Calculated properties

Q: What does r2SCAN+rVV10 give for the (111) surface of Ta3Sb (Pm-3n)?
A: The work function is 4.00 eV.

Q: What does r2SCAN+rVV10 give for tetragonal Sc₈Te (I4/mmm)?
A: The net moment is 0.03 μB per atom.

Task: estimate the r2SCAN meta-GGA result for rhombohedral Zn₆Nb₇ (R3̄m).
Answer: shear modulus 88 GPa and Young's modulus 224 GPa

Q: What does r2SCAN meta-GGA give for perovskite calcium iridate?
A: The elongation of the equilibrium shape is 1.04, the flatness of the equilibrium shape is 1.07, the share of the equilibrium shape on its main form of face is 29 %, the mean surface energy of the equilibrium shape is 1.431 J/m², the formation energy of a 5 nm particle is -1.731 eV per atom and the sphericity of the equilibrium shape is 0.94.

Q: What does r2SCAN meta-GGA give for SrCa2WN4 (Pbca)?
A: The shear modulus is 40 GPa and the Young's modulus is 103 GPa.

Q: What does r2SCAN meta-GGA give for the (112̄) surface of monoclinic Sn₂Ni₂Sm (P2₁/m) (non-spin-polarized)?
A: The surface energy is 1.17 J/m².

Task: estimate the r2SCAN meta-GGA result for tetragonal MgLa₄ (I4/mmm).
Answer: density 5.38 g/cm³, energy above competing phases -14 meV/atom, cohesive energy 3.55 eV/atom and states at Fermi level 0.90 per eV per atom

Q: What does the study of doping limits (r2SCAN, against HSE06's band edges) give for cubic ordered Cd₀.₇₅Zn₀.₂₅Se (P4̄3m)?
A: The n-type doping limit below the conduction-band bottom is -0.81 eV and the p-type doping limit above the valence-band top is -0.15 eV.

Task: estimate the r2SCAN meta-GGA result for the (113) surface of orthorhombic MoW₂ (Fmmm).
Answer: surface energy 3.35 J/m²

Task: estimate the r2SCAN meta-GGA result for the (010) surface of orthorhombic ZnSr₂O₃ (Cmc2₁).
Answer: surface energy 0.77 J/m²

Q: What does r2SCAN+rVV10 give for tetragonal Hf₄N₅ (I4/m)?
A: The energy of formation is -1.93 eV per atom.

Task: estimate the r2SCAN+U result for Mg3V2O8 (Cmce).
Answer: density 3.51 g/cm³ and energy above competing phases -28 meV/atom
Experimentally, it has a density of 3.473 g/cm³ (orthorhombic, calculated from unit cell, X-ray).